{"compound": "Zn2SeTe", "space_group": "P3m1", "system": "substitutional Bi impurity at the Te site (site 4 of 4), 1 in 12", "method": "HSE06 hybrid DFT", "remark": "doubtful: it includes the strain energy of another functional's geometry", "energy of substitution [eV]": 2.23}
{"compound": "Hf4ZrSe6Te4", "space_group": "P3m1", "system": "substitutional As impurity at the Te site (site 2 of 4), 1 in 12", "method": "r²SCAN+D3(BJ)", "energy of substitution [eV]": 1.10}